First-principles data

When Ca on Al's site next to S on N's site in wurtzite AlN [P63mc] (charge 0) is calculated with r2SCAN (remark: such values missed their lab check, which had only other elements), the initial-state Al 2p BE shift vs. the perfect crystal (avg. of 3 atoms, 2.8 Å from defect center) is 0.35 eV, the initial-state Al 2p BE shift vs. the perfect crystal (avg. of 3 atoms, 3.8 Å from defect center) is -0.16 eV and the initial-state Al 2p BE shift vs. pristine bulk (one atom, 4.2 Å from defect center) is 0.43 eV. We ran r2SCAN on an O vacancy defect next to Y at the Al position (VO–YAl) in α-Al₂O₃ (charge +2) (remark: such values missed their lab check, which had only other elements) and found that its initial-state Al 2p BE shift vs. pristine bulk (one atom, 2.0 Å from defect center) is 0.88 eV, its initial-state Al 2p BE shift vs. pristine bulk (one atom, 2.8 Å from defect center) is 0.47 eV, its initial-state Al 2p BE shift vs. pristine bulk (one atom, 3.4 Å from defect center) is 0.91 eV and its initial-state Al 2p BE shift vs. pristine bulk (one atom, 4.3 Å from defect center) is 0.74 eV.